Task: estimate the OFR2 result for MgMnPt4Au2N2 in I4/mmm (remark: not the ground state).
Answer: formation enthalpy -0.05 eV atom⁻¹

Task: estimate the DFT (PBEsol) result for K4Au4SeS3 in Pm.
Answer: formation enthalpy -0.72 eV atom⁻¹